First-principles data

Formula	Symmetry	Case	Method	Result
HfZrSe2Te2	P-3m1	-	r2SCAN+rVV10	average DOS within approximately ±0.2 eV of the Fermi level 0.203 states/eV per atom
Au2CdPbS2Se2	Fmm2	-	PBEsol+D3	average DOS within approximately ±0.2 eV of the Fermi level 0.393 states/eV per atom
Eu2BiSb2	Immm	-	AM05+U	average DOS within approximately ±0.2 eV of the Fermi level 0.453 states/eV per atom; spin polarisation in the vicinity of the Fermi level 5.79 %; maximum atom-resolved spin moment 6.752 μB
WC-type NbN	-	-3% strain applied along the [11-20] axis	r2SCAN+D3(BJ)	average DOS within approximately ±0.2 eV of the Fermi level 0.078 states/eV per atom; energy relative to the unstrained structure 17.41 meV per atom; σ_uniaxial (tensile > 0) -17.96 GPa
MnNi3S4	P-43m	-	BEEF-vdW	average DOS within approximately ±0.2 eV of the Fermi level 0.560 states/eV per atom
ordered Ti1.5Zr1.5Au	R32	-	HSE06	average DOS within approximately ±0.2 eV of the Fermi level 0.584 states/eV per atom
Ti2Sn	I4/mmm	shear strain of +2.4% between the [001] and [100] directions	LDA	average DOS within approximately ±0.2 eV of the Fermi level 1.007 states/eV per atom; mean magnitude of the group velocity on the Fermi surface 1.957 10⁵ m/s; energy relative to the unstrained structure 3.066 meV per atom; shear stress τ 2.381 GPa
CaZnGe	P6_3mc	at a pressure of 0.5 GPa	PBEsol	average DOS within approximately ±0.2 eV of the Fermi level 0.096 states/eV per atom
WOF3	Cmcm	(100) biaxial strain, ε = +2.4%	HISS+SOC	average DOS within approximately ±0.2 eV of the Fermi level 0.161 states/eV per atom
Y4In3GaSe2	Pm	-	r2SCAN+SOC	average DOS within approximately ±0.2 eV of the Fermi level 0.214 states/eV per atom
HfZn3Ga3	R-3m	-	HSE06	average DOS within approximately ±0.2 eV of the Fermi level 0.215 states/eV per atom
Hf2MnRh	P4/mmm	-	MGGAC	average DOS within approximately ±0.2 eV of the Fermi level 0.252 states/eV per atom; mean magnitude of the group velocity on the Fermi surface 4.188 10⁵ m/s